Calculated properties

## Mn2P3O10 (P-1, #2)
r2SCAN+U shifted to the HSE06 gap results
589 nm refractive index along an indicatrix axis inclined at 49° to b: 1.60
n at 589 nm along the indicatrix axis 6° from the crystallographic c axis: 1.63
refractive index for 589 nm light polarised at an angle of 34° to the a-axis: 1.93

## US2I2 (C2/m, #12)
r2SCAN+rVV10 shifted to the HSE06 gap results
n at 589 nm along the indicatrix axis 42° from the crystallographic c axis: 2.16
n (E ∥ b, λ = 589 nm): 2.32
refractive index for 589 nm light polarised at an angle of 21° to the a-axis: 2.34

## K2LiInAs2 (Cmce)
r2SCAN+rVV10 shifted to the HSE06 gap results
refractive index at 589 nm for light polarized along a: 3.31
n (E ∥ b, λ = 589 nm): 3.15
n_c(589 nm): 3.19

## Li3Y2NpSe6 (C2/m)
r2SCAN shifted to the HSE06 gap results
n(589 nm, E ⊥ ab): 2.46
refractive index at 589 nm for light polarized along a: 2.90
n (E ∥ b, λ = 589 nm): 2.92

## RbNaPb2As2 (P3m1)
r2SCAN+rVV10 shifted to the HSE06 gap results
ordinary index n_o at 589 nm (E ⊥ c): 4.50
n_c(589 nm): 3.47

## NiGeSbO6 (P-31c, #163)
r2SCAN+U shifted to the HSE06 gap results
ordinary index n_o at 589 nm (E ⊥ c): 1.29
n_c(589 nm): 0.39

## FrCu3SeS (P3m1, #156)
r2SCAN+rVV10 shifted to the HSE06 gap results
ordinary index n_o at 589 nm (E ⊥ c): 2.57
n_c(589 nm): 2.16

## C16H20CoN14S2 (P-1, #2)
r2SCAN+rVV10 shifted to the HSE06 gap results
589 nm refractive index along an indicatrix axis inclined at 37° to b: 1.62
refractive index for 589 nm light polarised at an angle of 56° to the a-axis: 1.65
n at 589 nm along the indicatrix axis 23° from the crystallographic c axis: 1.83

## KPuSn2Br8 (P2/m, #10)
r2SCAN+rVV10 shifted to the HSE06 gap results
n at 589 nm along the indicatrix axis 39° from the crystallographic c axis: 1.99
n (E ∥ b, λ = 589 nm): 2.01
refractive index for 589 nm light polarised at an angle of 40° to the a-axis: 2.04

## C7H12O2 (P21, #4)
r2SCAN+rVV10 shifted to the HSE06 gap results
n (E ∥ b, λ = 589 nm): 1.54
589 nm index of refraction with vibration direction approximately normal to (100): 1.56
n at 589 nm along the indicatrix axis 4° from the crystallographic c axis: 1.63

## C16H16N2O2S2 (C2/c, #15)
r2SCAN+rVV10 shifted to the HSE06 gap results
n (E ∥ b, λ = 589 nm): 1.76
refractive index (589 nm, nearly ⊥ ab plane): 1.80
refractive index for 589 nm light polarised at an angle of 7° to the a-axis: 1.93

## K4CoIr3S8 (R-3m, #166)
r2SCAN shifted to the HSE06 gap results
ordinary index n_o at 589 nm (E ⊥ c): 3.49
n_c(589 nm): 2.57

## MnH3C7O3 (P-1, #2)
r2SCAN+rVV10 shifted to the HSE06 gap results
refractive index for 589 nm light polarised at an angle of 47° to the a-axis: 1.90
589 nm refractive index along an indicatrix axis inclined at 32° to b: 1.92
n at 589 nm along the indicatrix axis 38° from the crystallographic c axis: 2.09

## RbYVBr6 (P-31c, #163)
r2SCAN+U+rVV10 shifted to the HSE06 gap results
ordinary index n_o at 589 nm (E ⊥ c): 1.80
n_c(589 nm): 1.77

## orthorhombic perovskite LuCoO3
r2SCAN+U shifted to the HSE06 gap results
refractive index at 589 nm for light polarized along a: 2.51
n (E ∥ b, λ = 589 nm): 2.46
n_c(589 nm): 2.45

## Na3Pm2TmSe6 (C2/m, #12)
r2SCAN+rVV10 shifted to the HSE06 gap results
n(589 nm, E ⊥ ab): 2.42
n (E ∥ b, λ = 589 nm): 2.61
refractive index at 589 nm for light polarized along a: 2.61

## Ba3GeTe4 (Pmn21, #31)
r2SCAN+rVV10 shifted to the HSE06 gap results
refractive index at 589 nm for light polarized along a: 3.04
n (E ∥ b, λ = 589 nm): 2.81
n_c(589 nm): 2.81

## C15H15FN2O2 (P-1, #2)
r2SCAN+rVV10 shifted to the HSE06 gap results
refractive index for 589 nm light polarised at an angle of 48° to the a-axis: 1.59
589 nm refractive index along an indicatrix axis inclined at 40° to b: 1.79
refractive index for 589 nm light polarised at an angle of 43° to the a-axis: 1.88

## Sc2S3 (P-1)
r2SCAN shifted to the HSE06 gap results
refractive index (589 nm, nearly ⊥ ab plane): 2.79
refractive index for 589 nm light polarised at an angle of 28° to the a-axis: 2.84
589 nm refractive index along an indicatrix axis inclined at 58° to b: 2.85

## Rb3Pm2DyTe6 (C2/m)
r2SCAN+rVV10 shifted to the HSE06 gap results
n(589 nm, E ⊥ ab): 2.59
n (E ∥ b, λ = 589 nm): 2.89
refractive index at 589 nm for light polarized along a: 2.89

## ScTi2O5 (Cc, #9)
r2SCAN+U shifted to the HSE06 gap results
n at 589 nm along the indicatrix axis 15° from the crystallographic c axis: 1.83
n (E ∥ b, λ = 589 nm): 2.27
refractive index for 589 nm light polarised at an angle of 36° to the a-axis: 2.82

## AuIrF6 (P-1, #2)
r2SCAN+rVV10 shifted to the HSE06 gap results
n at 589 nm along the indicatrix axis 54° from the crystallographic c axis: 2.65
refractive index for 589 nm light polarised at an angle of 30° to the a-axis: 1.81
n at 589 nm along the indicatrix axis 36° from the crystallographic c axis: 4.22

## CsY(SeO4)2 (P-3, #147)
r2SCAN shifted to the HSE06 gap results
ordinary index n_o at 589 nm (E ⊥ c): 1.62
n_c(589 nm): 1.64

## SiC3H9Cl (P21/m, #11)
r2SCAN+rVV10 shifted to the HSE06 gap results
n_c(589 nm): 1.56
n (E ∥ b, λ = 589 nm): 1.57
refractive index at 589 nm for light polarized along a: 1.61

## Fr4RuO4 (I4/m, #87)
r2SCAN+rVV10 shifted to the HSE06 gap results
ordinary index n_o at 589 nm (E ⊥ c): 2.27
n_c(589 nm): 2.01

## TlCa2AcSe4 (P2/m, #10)
r2SCAN+rVV10 shifted to the HSE06 gap results
n (E ∥ b, λ = 589 nm): 2.64
refractive index at 589 nm for light polarized along a: 2.66
n(589 nm, E ⊥ ab): 2.71

## Pb2MgNpO8 (Cmmm)
r2SCAN shifted to the HSE06 gap results
refractive index at 589 nm for light polarized along a: 2.17
n (E ∥ b, λ = 589 nm): 2.18
n_c(589 nm): 2.34

## Na3B5O9·H2O (Pca21, #29)
r2SCAN shifted to the HSE06 gap results
refractive index at 589 nm for light polarized along a: 1.55
n (E ∥ b, λ = 589 nm): 1.55
n_c(589 nm): 1.56

## Pb3CdCl8 (C222, #21)
r2SCAN+rVV10 shifted to the HSE06 gap results
refractive index at 589 nm for light polarized along a: 2.03
n (E ∥ b, λ = 589 nm): 1.99
n_c(589 nm): 2.09

## Sc2NpPuO8 (Cmmm, #65)
r2SCAN shifted to the HSE06 gap results
refractive index at 589 nm for light polarized along a: 2.32
n (E ∥ b, λ = 589 nm): 2.09
n_c(589 nm): 2.53

## Ba4As2O (Cmce, #64)
r2SCAN+rVV10 shifted to the HSE06 gap results
refractive index at 589 nm for light polarized along a: 3.28
n (E ∥ b, λ = 589 nm): 3.30
n_c(589 nm): 3.29

## Rb2NaTlBr4 (P2/m, #10)
r2SCAN+rVV10 shifted to the HSE06 gap results
589 nm index of refraction with vibration direction approximately normal to (100): 1.80
n (E ∥ b, λ = 589 nm): 1.81
n at 589 nm along the indicatrix axis 9° from the crystallographic c axis: 1.83